Simulation summary

Ba2LuO6P (#225) by optPBE-vdW (remark: without LO-TO splitting) => highest-frequency Γ mode without LO–TO splitting 717 1/cm
tetragonal silver cadmium iodide (#121), +1.2% (100) biaxial strain by HSE06 (remark: without LO-TO splitting) => highest-frequency Γ mode without LO–TO splitting 138 1/cm